## Al$_3$B$_2$P$_3$As$_2$ [R3m], ε$_{biax}$ = +1.5% in the (0001) plane
DFT (PBEsol) results
strain energy per atom: 4.696 meV per atom
mean biaxial stress (tension positive): 2.780 GPa

## Hf$_2$SnS$_3$Se$_3$ [P3m1], ε$_{biax}$ = -1.5% in the (0001) plane
rVV10 results
strain energy per atom: 4.903 meV per atom
mean biaxial stress (tension positive): -2.176 GPa

## RbKLi$_2$Se$_2$ [P4mm], under biaxial strain of +3% in the (110) plane, other dimensions fixed
MS1 results
strain energy per atom: 7.668 meV per atom
mean biaxial stress (tension positive): 1.492 GPa

## Mg$_3$Zn$_4$S$_5$Se$_2$ [R3m], +2.4% [0001]/[11$\bar{2}$0] shear strain
r2SCAN meta-GGA results
strain energy per atom: 0.763 meV per atom
shear stress τ: 0.466 GPa

## Ag$_2$CdGeS$_4$ [I$\bar{4}$2m], -2% uniaxial deformation along [100]
PBEsol+D3(BJ) results
strain energy per atom: 0.556 meV per atom
tension-positive uniaxial stress: -0.372 GPa

## anatase titanium(IV) oxide [I4$_1$/amd], +1.5% uniaxial deformation along [100]
PBEsol+U results
strain energy per atom: 2.114 meV per atom
tension-positive uniaxial stress: 4.115 GPa

## antifluorite dilithium oxide, -1% uniaxial deformation along [001]
r2SCAN meta-GGA results
strain energy per atom: 0.686 meV per atom
tension-positive uniaxial stress: -1.953 GPa

## Ba5Ta4O15 [P-3m1], +1.6% uniaxial strain along [1-100]
PET-OMat-S (machine-learned potential) results
strain energy per atom: 2.016 meV per atom
tension-positive uniaxial stress: 2.644 GPa

## Mg$_2$ScPd$_3$ [P4/mmm], -1.5% uniaxial deformation along [110]
DFT (PBEsol) results
remark: doubtful
strain energy per atom: 1.582 meV per atom

## Nb$_2$Pd [I4/mcm], ε$_{biax}$ = -2.4% in the (001) plane
MACE-MPA-0 (machine-learned potential) results
strain energy per atom: 20.41 meV per atom
mean biaxial stress (tension positive): -7.737 GPa

## Tl2CdZnF6 [P4/mmm], +2.4% biaxial strain in the (001) plane, other dimensions held
optB88-vdW results
strain energy per atom: 9.984 meV per atom
mean biaxial stress (tension positive): 3.845 GPa

## chalcopyrite AISe, ε$_{biax}$ = +1.5% in the (110) plane
DFT-LDA results
strain energy per atom: 2.855 meV per atom
mean biaxial stress (tension positive): 1.127 GPa